Relaxed structures from a DFT study of Al substituting for Hf at the (011) twin boundary in monoclinic HfO2

They can include metastable forms and reference structures, such as a clean host or a free molecule. Learned potentials proposed many of the starting structures, and made any amorphous part.

A periodic cell (AlHf107O216, charge -1), relaxed in r2SCAN:
324
Lattice="9.3556 -7.3571 0 5.9847 7.3571 0 -0.0218 0.1695 32.8333" pbc="T T T"
O 9.638 -6.705 0.226
O 5.395 0.654 0.234
O 10.505 0.658 0.22
O 5.923 -1.951 1.111
O 11.038 -1.941 1.106
O 6.797 5.41 1.121
O 13.244 0.944 1.448
O 3.015 0.954 1.445
O 8.127 0.958 1.448
Hf 8.992 -4.997 1.509
O 8.298 -2.89 1.464
Hf 4.739 2.372 1.518
Hf 9.86 2.365 1.511
O 4.058 4.477 1.473
O 9.172 4.477 1.472
Hf 4.306 -0.862 1.673
Hf 9.415 -0.86 1.668
Hf 14.533 -0.866 1.691
O 10.733 -4.416 2.314
O 6.486 2.944 2.322
O 11.606 2.937 2.321
O 9.544 -6.724 2.698
O 5.28 0.634 2.706
O 10.411 0.632 2.693
Hf 6.76 -2.778 2.978
Hf 11.864 -2.768 2.996
Hf 7.623 4.589 2.989
O 12.909 -0.857 3.224
O 2.689 -0.846 3.221
O 7.783 -0.849 3.206
O 7.899 -4.648 3.384
O 10.079 -1.89 3.449
Hf 2.052 1.186 3.375
Hf 7.139 1.188 3.384
Hf 12.277 1.174 3.382
O 3.649 2.734 3.391
O 8.765 2.721 3.379
O 4.985 -1.893 3.477
O 5.849 5.471 3.494
O 10.333 -5.419 4.92
O 6.057 1.943 4.931
O 11.193 1.923 4.923
O 7.397 -2.727 4.998
O 12.439 -2.71 5.027
O 8.272 4.642 5.002
Hf 3.888 -1.219 5.082
Hf 8.989 -1.229 5.064
Hf 14.076 -1.241 5.121
O 3.218 0.826 5.179
O 8.321 0.816 5.16
O 13.439 0.788 5.191
Hf 9.415 2.766 5.436
Hf 8.566 -4.56 5.452
Hf 4.245 2.817 5.487
O 4.576 -2.997 6.034
O 9.728 -2.985 5.99
O 10.728 -0.668 5.952
O 5.63 -0.641 5.98
O 5.459 4.363 6.027
O 6.48 6.736 6.019
Al 11.318 -2.352 6.719
Hf 6.751 0.941 6.671
Hf 11.866 0.872 6.674
Hf 1.663 0.964 6.685
O 6.975 -4.493 6.918
Hf 6.35 -2.455 6.935
O 7.85 2.876 6.919
Hf 7.218 4.928 6.938
O 12.916 -1.087 7.042
O 2.803 -0.953 7.038
O 7.913 -0.973 7.021
O 2.719 3.007 6.98
O 9.261 -5.516 7.224
O 4.989 1.827 7.234
O 10.118 1.803 7.218
O 10.425 -1.904 8.386
O 5.212 -1.819 8.502
O 6.083 5.532 8.51
O 12.54 0.941 8.67
O 2.313 0.968 8.691
O 7.447 0.956 8.679
Hf 8.118 -4.928 8.798
O 7.5 -2.869 8.807
Hf 8.994 2.448 8.796
Hf 3.866 2.487 8.815
O 8.368 4.497 8.811
O 12.752 -2.887 9.038
Hf 8.672 -0.972 9.002
Hf 13.634 -0.982 9.033
Hf 3.459 -0.914 9.065
O 8.822 -6.728 9.737
O 9.87 -4.378 9.719
O 9.736 0.634 9.724
O 5.678 2.986 9.7
O 10.772 2.999 9.685
O 4.604 0.638 9.757
Hf 11.069 -2.8 10.236
Hf 5.933 -2.756 10.29
Hf 6.795 4.591 10.299
O 7.034 -0.817 10.547
O 1.9 -0.806 10.577
O 12.118 -0.793 10.583
Hf 6.352 1.214 10.64
O 7.065 -4.634 10.734
Hf 1.191 1.21 10.664
Hf 11.457 1.229 10.657
O 7.961 2.72 10.735
O 4.146 -1.932 10.815
O 9.297 -1.911 10.769
O 2.795 2.667 10.754
O 5.066 5.467 10.85
O 9.468 -5.483 12.272
O 11.697 -2.725 12.343
Hf 8.195 -1.179 12.333
O 5.242 1.886 12.254
O 10.352 1.891 12.254
O 6.576 -2.712 12.351
Hf 3.061 -1.18 12.371
Hf 13.29 -1.182 12.358
O 7.442 4.637 12.367
O 7.543 0.847 12.514
O 12.652 0.858 12.532
O 2.413 0.839 12.551
Hf 7.703 -4.585 12.758
Hf 3.459 2.764 12.751
Hf 8.575 2.775 12.755
O 4.928 -0.633 13.036
O 10.053 -0.63 13.024
O 5.794 6.724 13.077
O 8.859 -2.939 13.39
O 4.601 4.409 13.423
O 9.723 4.414 13.418
Hf 0.804 0.858 14.081
Hf 5.919 0.863 14.054
Hf 11.03 0.862 14.062
Hf 5.48 -2.36 14.225
Hf 10.599 -2.367 14.211
Hf 6.337 4.99 14.241
O 6.162 -4.468 14.269
O 11.276 -4.47 14.269
O 2.093 -0.964 14.305
O 7.215 -0.952 14.28
O 12.321 -0.951 14.294
O 7.033 2.879 14.27
O 8.539 -5.401 14.631
O 4.297 1.942 14.623
O 9.41 1.948 14.623
O 4.832 -0.655 15.508
O 9.94 -0.656 15.498
O 5.703 6.708 15.544
O 6.571 -2.705 16.047
O 11.684 -2.708 16.046
Hf 7.406 -4.617 16.056
Hf 2.956 -1.076 16.117
Hf 8.063 -1.071 16.102
Hf 13.172 -1.068 16.113
Hf 3.168 2.739 16.05
Hf 8.278 2.733 16.054
O 7.444 4.641 16.055
O 1.949 0.936 16.155
O 7.063 0.932 16.154
O 12.169 0.935 16.155
O 3.941 -2.945 16.328
O 9.048 -2.945 16.326
O 4.811 4.413 16.319
O 8.535 -5.446 17.539
O 4.297 1.914 17.536
O 9.41 1.913 17.539
Hf 5.365 -2.558 17.806
Hf 10.474 -2.56 17.801
Hf 6.232 4.8 17.805
O 6.149 -4.52 17.948
O 11.263 -4.52 17.944
O 1.803 -1.057 17.887
O 6.918 -1.055 17.884
O 12.031 -1.056 17.886
O 7.019 2.835 17.948
Hf 0.817 0.848 18.043
Hf 5.933 0.85 18.045
Hf 11.045 0.85 18.049
O 4.43 -0.73 18.284
O 9.548 -0.729 18.286
O 5.308 6.627 18.305
O 8.917 -3.114 19.059
O 4.673 4.242 19.058
O 9.79 4.243 19.062
Hf 7.696 -4.678 19.399
Hf 3.451 2.678 19.396
Hf 8.566 2.68 19.398
O 2.338 0.782 19.606
O 7.452 0.783 19.608
O 12.565 0.783 19.61
Hf 2.968 -1.268 19.712
Hf 8.083 -1.267 19.71
Hf 13.195 -1.269 19.715
O 6.525 -2.707 19.821
O 11.636 -2.709 19.821
O 7.396 4.648 19.821
O 9.327 -5.839 19.915
O 5.082 1.513 19.915
O 10.195 1.515 19.917
O 4.264 -1.602 21.245
O 9.377 -1.603 21.245
O 5.133 5.751 21.248
O 7.017 -4.676 21.414
O 2.776 2.679 21.414
O 7.888 2.68 21.414
Hf 1.203 1.228 21.499
Hf 6.315 1.228 21.499
Hf 11.43 1.229 21.5
O 1.879 -0.786 21.609
O 6.993 -0.786 21.609
O 12.105 -0.786 21.611
Hf 5.877 -2.744 21.822
Hf 10.99 -2.745 21.822
Hf 6.749 4.612 21.823
O 9.75 -4.293 22.226
O 5.508 3.063 22.226
O 10.621 3.064 22.226
O 8.918 -6.666 22.629
O 4.677 0.691 22.63
O 9.791 0.692 22.631
Hf 3.445 -0.854 23.066
Hf 8.558 -0.854 23.066
Hf 13.672 -0.855 23.067
O 7.449 -2.815 23.284
O 12.562 -2.815 23.284
O 8.32 4.542 23.284
Hf 8.116 -4.84 23.37
Hf 3.874 2.517 23.369
Hf 8.987 2.517 23.37
O 2.313 1.06 23.481
O 7.427 1.061 23.481
O 12.54 1.061 23.481
O 5.081 -1.96 23.649
O 10.195 -1.96 23.649
O 5.953 5.397 23.65
O 9.36 -5.229 24.923
O 5.118 2.129 24.924
O 10.232 2.129 24.924
O 2.773 -0.892 25.092
O 7.886 -0.892 25.091
O 13 -0.892 25.092
Hf 6.326 -2.348 25.203
Hf 11.439 -2.349 25.203
Hf 7.197 5.009 25.203
O 6.993 -4.373 25.289
O 2.751 2.983 25.289
O 7.864 2.984 25.289
Hf 1.641 1.023 25.506
Hf 6.755 1.023 25.506
Hf 11.868 1.023 25.506
O 5.522 -0.522 25.942
O 10.636 -0.523 25.942
O 6.394 6.834 25.942
O 4.692 -2.895 26.347
O 9.805 -2.895 26.346
O 5.563 4.462 26.347
Hf 8.565 -4.444 26.75
Hf 4.323 2.913 26.75
Hf 9.436 2.913 26.751
O 3.207 0.955 26.963
O 8.321 0.955 26.963
O 13.434 0.955 26.962
Hf 3.883 -1.059 27.073
Hf 8.997 -1.059 27.073
Hf 14.11 -1.06 27.073
O 7.424 -2.511 27.159
O 12.538 -2.511 27.158
O 8.296 4.846 27.159
O 10.178 -5.586 27.326
O 5.936 1.771 27.328
O 11.049 1.772 27.326
O 5.118 -1.344 28.657
O 10.23 -1.346 28.657
O 5.989 6.011 28.657
O 7.917 -4.48 28.75
O 3.675 2.877 28.751
O 8.789 2.878 28.752
Hf 2.118 1.437 28.859
Hf 7.231 1.437 28.861
Hf 12.345 1.437 28.859
O 2.748 -0.614 28.965
O 7.861 -0.614 28.966
O 12.975 -0.614 28.964
Hf 6.747 -2.51 29.174
Hf 11.86 -2.51 29.174
Hf 7.619 4.847 29.175
O 5.524 -4.074 29.512
O 10.637 -4.074 29.51
O 6.395 3.284 29.512
O 0.656 0.899 30.284
O 5.768 0.9 30.287
O 10.881 0.899 30.282
Hf 4.268 -0.68 30.526
Hf 9.381 -0.68 30.527
Hf 14.495 -0.681 30.527
O 8.292 -2.669 30.627
O 4.051 4.69 30.625
O 9.164 4.69 30.627
O 3.284 1.226 30.686
O 8.397 1.226 30.688
O 13.51 1.224 30.684
Hf 9.079 -4.63 30.766
Hf 4.838 2.729 30.769
Hf 9.952 2.727 30.77
O 5.903 -1.744 31.034
O 11.017 -1.744 31.033
O 6.776 5.614 31.037
O 10.502 -4.244 32.245
O 6.262 3.115 32.247
O 11.378 3.115 32.247
O 3.141 -0.764 32.418
O 8.251 -0.765 32.417
O 13.366 -0.765 32.413
O 7.87 -4.485 32.523
Hf 7.033 -2.573 32.516
Hf 12.149 -2.564 32.521
Hf 2.136 1.243 32.459
Hf 7.249 1.243 32.464
Hf 12.367 1.237 32.461
O 3.628 2.88 32.525
O 8.742 2.882 32.525
Hf 7.906 4.791 32.522

A periodic cell (AlHf107O216, charge -1), relaxed in r2SCAN:
324
Lattice="9.3556 -7.3571 0 5.9847 7.3571 0 -0.0218 0.1695 32.8333" pbc="T T T"
O 9.633 -6.708 0.194
O 5.396 0.656 0.24
O 10.504 0.655 0.229
O 5.926 -1.948 1.115
O 11.04 -1.942 1.114
O 6.797 5.401 1.107
O 3.016 0.951 1.444
O 13.243 0.964 1.433
Hf 8.999 -4.989 1.497
O 8.303 -2.878 1.467
O 8.121 0.953 1.458
Hf 4.737 2.367 1.527
Hf 9.856 2.36 1.512
O 4.061 4.47 1.469
O 9.174 4.468 1.468
Hf 4.306 -0.861 1.676
Hf 9.418 -0.862 1.684
Hf 14.532 -0.858 1.657
O 10.735 -4.409 2.315
O 6.478 2.939 2.347
O 11.598 2.943 2.32
O 9.542 -6.723 2.661
O 5.284 0.63 2.714
O 10.408 0.633 2.701
Hf 6.761 -2.775 2.982
Hf 11.877 -2.763 2.987
Hf 7.634 4.585 2.98
O 2.684 -0.858 3.205
O 7.793 -0.847 3.224
O 12.924 -0.839 3.187
O 7.895 -4.637 3.371
Hf 2.046 1.182 3.38
Hf 7.141 1.18 3.405
Hf 12.275 1.18 3.366
O 3.639 2.725 3.395
O 8.761 2.712 3.386
O 4.985 -1.891 3.483
O 10.094 -1.885 3.484
O 5.869 5.484 3.465
O 10.27 -5.467 4.888
O 11.191 1.933 4.923
O 7.375 -2.72 5.003
O 12.541 -2.667 4.984
O 6.039 1.911 4.969
O 8.272 4.635 5.004
Hf 3.879 -1.228 5.08
Hf 8.985 -1.214 5.098
Hf 14.145 -1.21 5.074
O 3.218 0.793 5.155
O 8.302 0.817 5.191
O 13.436 0.806 5.161
Hf 8.541 -4.591 5.439
Hf 9.403 2.756 5.447
Hf 4.267 2.801 5.502
O 9.658 -2.986 6.038
O 5.601 -0.633 6.013
O 10.732 -0.638 5.981
O 5.467 4.378 6.019
O 6.514 6.728 6.001
O 4.564 -2.999 6.052
Hf 11.877 0.914 6.673
Hf 1.703 0.982 6.705
Hf 6.664 0.972 6.736
O 2.585 2.888 6.7
O 6.968 -4.497 6.926
Hf 11.47 -2.487 6.922
Hf 6.342 -2.448 6.941
O 7.836 2.87 6.931
Hf 7.218 4.928 6.939
O 13.023 -0.968 7.047
O 7.889 -0.956 7.059
O 2.796 -0.94 7.067
O 9.254 -5.531 7.227
O 10.125 1.819 7.235
O 4.912 1.904 7.352
O 5.218 -1.803 8.519
O 10.347 -1.827 8.504
O 6.076 5.517 8.513
O 7.424 0.974 8.717
O 12.533 0.953 8.699
O 2.42 1.088 8.696
Hf 8.118 -4.928 8.8
O 12.618 -3.007 8.758
O 7.487 -2.875 8.819
Hf 8.986 2.455 8.803
O 8.361 4.494 8.82
Al 4.019 2.352 9.018
Hf 13.673 -0.964 9.053
Hf 3.471 -0.872 9.064
Hf 8.585 -0.941 9.066
O 8.856 -6.736 9.719
O 9.877 -4.363 9.711
O 5.608 2.985 9.747
O 10.76 2.997 9.704
O 9.707 0.642 9.758
O 4.609 0.668 9.785
Hf 5.921 -2.765 10.302
Hf 11.091 -2.816 10.251
Hf 6.771 4.561 10.286
O 1.897 -0.788 10.547
O 7.015 -0.815 10.577
O 12.118 -0.826 10.558
Hf 1.26 1.241 10.617
O 7.064 -4.642 10.736
Hf 6.347 1.229 10.673
Hf 11.448 1.219 10.656
O 2.897 2.71 10.711
O 7.94 2.727 10.74
O 4.143 -1.923 10.814
O 9.279 -1.943 10.807
O 5.003 5.419 10.817
O 9.488 -5.471 12.243
O 11.687 -2.734 12.347
O 5.257 1.89 12.289
O 10.351 1.894 12.261
O 6.572 -2.721 12.358
Hf 3.059 -1.174 12.356
Hf 8.197 -1.188 12.353
Hf 13.284 -1.185 12.363
O 7.437 4.649 12.353
O 7.553 0.849 12.531
O 12.648 0.846 12.516
O 2.427 0.857 12.514
Hf 7.713 -4.588 12.748
Hf 3.472 2.768 12.742
Hf 8.576 2.778 12.76
O 4.925 -0.632 13.045
O 10.057 -0.634 13.032
O 5.793 6.725 13.039
O 8.851 -2.943 13.415
O 4.603 4.416 13.423
O 9.715 4.421 13.417
Hf 0.804 0.866 14.046
Hf 5.921 0.86 14.07
Hf 11.03 0.863 14.065
Hf 5.476 -2.364 14.227
Hf 10.598 -2.371 14.22
Hf 6.344 4.998 14.229
O 6.165 -4.477 14.265
O 11.278 -4.476 14.265
O 7.209 -0.957 14.29
O 12.321 -0.954 14.293
O 2.092 -0.943 14.289
O 7.039 2.89 14.273
O 8.54 -5.41 14.616
O 4.298 1.941 14.631
O 9.413 1.951 14.626
O 4.831 -0.658 15.518
O 9.942 -0.654 15.503
O 5.699 6.706 15.511
Hf 7.408 -4.621 16.049
O 6.572 -2.712 16.047
O 11.686 -2.71 16.046
O 7.445 4.655 16.048
Hf 2.948 -1.067 16.11
Hf 8.066 -1.073 16.107
Hf 13.178 -1.073 16.112
Hf 3.166 2.734 16.05
Hf 8.282 2.743 16.055
O 1.949 0.934 16.158
O 7.064 0.934 16.154
O 12.174 0.934 16.153
O 3.937 -2.945 16.324
O 9.053 -2.946 16.324
O 4.812 4.414 16.326
O 8.539 -5.444 17.534
O 4.297 1.914 17.538
O 9.412 1.914 17.538
Hf 5.362 -2.558 17.801
Hf 10.477 -2.56 17.802
Hf 6.235 4.8 17.805
O 6.15 -4.52 17.944
O 11.263 -4.52 17.946
O 1.804 -1.054 17.887
O 6.917 -1.057 17.883
O 12.03 -1.056 17.885
O 7.023 2.838 17.944
Hf 5.933 0.85 18.044
Hf 0.82 0.851 18.044
Hf 11.046 0.85 18.045
O 4.434 -0.729 18.289
O 9.546 -0.73 18.284
O 5.303 6.628 18.287
O 8.919 -3.114 19.059
O 4.677 4.244 19.061
O 9.79 4.244 19.059
Hf 7.696 -4.677 19.396
Hf 3.454 2.68 19.397
Hf 8.568 2.68 19.397
O 2.34 0.784 19.607
O 7.453 0.783 19.605
O 12.566 0.784 19.606
Hf 2.97 -1.267 19.712
Hf 8.083 -1.267 19.71
Hf 13.196 -1.267 19.712
O 6.526 -2.708 19.819
O 11.639 -2.708 19.82
O 7.397 4.649 19.82
O 9.325 -5.841 19.914
O 5.085 1.516 19.914
O 10.197 1.514 19.915
O 4.265 -1.602 21.245
O 9.378 -1.602 21.243
O 5.136 5.756 21.244
O 7.019 -4.676 21.412
O 2.777 2.681 21.413
O 7.89 2.68 21.413
Hf 1.204 1.229 21.498
Hf 6.317 1.229 21.498
Hf 11.431 1.229 21.498
O 1.88 -0.785 21.609
O 6.994 -0.785 21.608
O 12.107 -0.785 21.608
Hf 5.879 -2.743 21.82
Hf 10.992 -2.743 21.821
Hf 6.75 4.614 21.821
O 9.751 -4.292 22.224
O 5.509 3.065 22.224
O 10.623 3.065 22.224
O 8.921 -6.665 22.628
O 4.678 0.692 22.629
O 9.792 0.692 22.629
Hf 3.446 -0.853 23.065
Hf 8.56 -0.854 23.065
Hf 13.673 -0.853 23.065
O 7.45 -2.814 23.282
O 12.564 -2.814 23.282
O 8.322 4.543 23.282
Hf 8.117 -4.839 23.368
Hf 3.876 2.518 23.369
Hf 8.989 2.518 23.369
O 2.315 1.062 23.479
O 7.428 1.062 23.48
O 12.542 1.062 23.479
O 5.083 -1.96 23.647
O 10.196 -1.96 23.647
O 5.954 5.398 23.648
O 9.361 -5.227 24.921
O 5.12 2.13 24.922
O 10.233 2.13 24.922
O 2.774 -0.891 25.09
O 7.888 -0.891 25.09
O 13.001 -0.891 25.09
Hf 6.327 -2.347 25.201
Hf 11.441 -2.347 25.201
Hf 7.198 5.009 25.201
O 6.994 -4.372 25.287
O 2.753 2.985 25.287
O 7.866 2.985 25.287
Hf 1.643 1.025 25.504
Hf 6.756 1.024 25.505
Hf 11.87 1.024 25.505
O 5.524 -0.522 25.94
O 10.637 -0.522 25.94
O 6.396 6.836 25.942
O 4.693 -2.895 26.345
O 9.807 -2.894 26.345
O 5.564 4.463 26.345
Hf 8.566 -4.442 26.748
Hf 4.324 2.914 26.749
Hf 9.437 2.913 26.749
O 3.209 0.956 26.96
O 8.322 0.955 26.962
O 13.436 0.956 26.962
Hf 3.885 -1.059 27.071
Hf 8.999 -1.058 27.072
Hf 14.112 -1.059 27.072
O 7.426 -2.51 27.157
O 12.539 -2.51 27.157
O 8.297 4.846 27.157
O 10.181 -5.581 27.323
O 5.938 1.772 27.326
O 11.051 1.771 27.326
O 7.919 -4.478 28.75
O 5.119 -1.345 28.654
O 10.233 -1.343 28.656
O 3.678 2.879 28.75
O 8.79 2.877 28.75
O 5.988 6.008 28.656
Hf 2.12 1.439 28.856
Hf 7.232 1.437 28.86
Hf 12.347 1.438 28.859
O 2.75 -0.613 28.961
O 7.862 -0.613 28.963
O 12.977 -0.613 28.965
Hf 6.749 -2.51 29.172
Hf 11.863 -2.508 29.175
Hf 7.619 4.848 29.172
O 5.525 -4.074 29.509
O 10.641 -4.072 29.513
O 6.397 3.283 29.512
O 0.651 0.9 30.266
O 5.767 0.899 30.285
O 10.885 0.9 30.287
Hf 4.269 -0.681 30.522
Hf 9.382 -0.68 30.526
Hf 14.498 -0.678 30.528
O 8.296 -2.665 30.623
O 4.052 4.69 30.627
O 9.165 4.689 30.623
O 3.284 1.225 30.685
O 8.397 1.225 30.686
O 13.511 1.226 30.684
Hf 9.082 -4.631 30.766
Hf 4.84 2.73 30.77
Hf 9.95 2.728 30.765
O 5.905 -1.744 31.032
O 11.018 -1.744 31.035
O 6.779 5.616 31.032
O 6.267 3.114 32.245
O 11.373 3.115 32.243
O 10.503 -4.243 32.252
O 3.145 -0.766 32.416
O 8.251 -0.762 32.416
O 13.365 -0.766 32.416
O 7.87 -4.472 32.516
Hf 7.037 -2.563 32.517
Hf 12.146 -2.569 32.521
Hf 2.143 1.238 32.458
Hf 7.251 1.24 32.468
Hf 12.359 1.245 32.454
O 3.631 2.877 32.525
O 8.743 2.875 32.524
Hf 7.909 4.787 32.514
